CaPtZn [P-62m, no. 189] was studied in r2SCAN meta-GGA, where its average Bader volume per Ca atom equals 13.0 Å3, its average Bader volume per Pt atom equals 29.2 Å3 and its average Bader volume per Zn atom equals 16.5 Å3. Ti2Mn2RhIrAl2 [P-4m2] was studied in r2SCAN meta-GGA, where its average Bader volume per Ti atom equals 9.3 Å3, its average Bader volume per Mn atom equals 14.3 Å3, its average Bader volume per Rh atom equals 23.8 Å3, its average Bader volume per Ir atom equals 26.0 Å3 and its average Bader volume per Al atom equals 6.8 Å3. Within r2SCAN meta-GGA, Zr3RhAu2Al3 [P-62m] is found to have an average Bader volume per Zr atom of 14.5 Å3, an average Bader volume per Rh atom of 31.0 Å3, an average Bader volume per Au atom of 30.4 Å3 and an average Bader volume per Al atom of 9.2 Å3. Within r2SCAN meta-GGA, ZrRuAl [Pnma, no. 62] is found to have an average Bader volume per Zr atom of 14.2 Å3, an average Bader volume per Ru atom of 28.2 Å3 and an average Bader volume per Al atom of 8.7 Å3. Y3AgZn3 [C2/m] was studied in r2SCAN meta-GGA, where its average Bader volume per Y atom equals 18.6 Å3, its average Bader volume per Ag atom equals 25.0 Å3 and its average Bader volume per Zn atom equals 25.7 Å3. Within r2SCAN meta-GGA, EuSi2O2N2 [P1, no. 1] is found to have an average Bader volume per Eu atom of 19.3 Å3, an average Bader volume per Si atom of 3.0 Å3, an average Bader volume per O atom of 16.2 Å3 and an average Bader volume per N atom of 16.2 Å3. Ni2ZnIn2 [P-3m1, no. 164] was studied in r2SCAN meta-GGA, where its average Bader volume per Ni atom equals 13.9 Å3, its average Bader volume per Zn atom equals 13.7 Å3 and its average Bader volume per In atom equals 19.4 Å3. W2Ru5Ir [I4/mmm, no. 139] was studied in r2SCAN meta-GGA, where its average Bader volume per W atom equals 13.0 Å3, its average Bader volume per Ru atom equals 14.2 Å3 and its average Bader volume per Ir atom equals 16.3 Å3. Y4SbAs2Te [P2/m] was studied in r2SCAN+rVV10, where its average Bader volume per Y atom equals 16.2 Å3, its average Bader volume per Sb atom equals 40.6 Å3, its average Bader volume per As atom equals 34.5 Å3 and its average Bader volume per Te atom equals 39.5 Å3. Mg2Rh3Sn [P-3m1] was studied in r2SCAN meta-GGA, where its average Bader volume per Mg atom equals 5.1 Å3, its average Bader volume per Rh atom equals 21.6 Å3 and its average Bader volume per Sn atom equals 16.2 Å3. RhSbSe [Pmn2_1, no. 31] was studied in r2SCAN meta-GGA, where its average Bader volume per Rh atom equals 17.8 Å3, its average Bader volume per Sb atom equals 21.9 Å3 and its average Bader volume per Se atom equals 22.6 Å3. Ti3NbIr [P-1, no. 2] was studied in r2SCAN meta-GGA, where its average Bader volume per Ti atom equals 11.8 Å3, its average Bader volume per Nb atom equals 19.7 Å3 and its average Bader volume per Ir atom equals 25.6 Å3. Ca2IrZn3 [R-3m] was studied in r2SCAN meta-GGA, where its average Bader volume per Ca atom equals 13.6 Å3, its average Bader volume per Ir atom equals 27.5 Å3 and its average Bader volume per Zn atom equals 18.5 Å3. C16H12N2O8Zn [Fdd2, no. 43] was studied in r2SCAN+rVV10, where its average Bader volume per N atom equals 10.7 Å3, its average Bader volume per H atom equals 5.8 Å3, its average Bader volume per Zn atom equals 10.8 Å3, its average Bader volume per C atom equals 8.2 Å3 and its average Bader volume per O atom equals 16.9 Å3. KDyS2 [R-3m, no. 166] was studied in r2SCAN+rVV10, where its average Bader volume per K atom equals 20.6 Å3, its average Bader volume per Dy atom equals 15.7 Å3 and its average Bader volume per S atom equals 32.6 Å3. Within r2SCAN meta-GGA, CuPu3S6 [Cmc2_1, no. 36] is found to have an average Bader volume per Cu atom of 14.0 Å3, an average Bader volume per Pu atom of 19.2 Å3 and an average Bader volume per S atom of 25.6 Å3.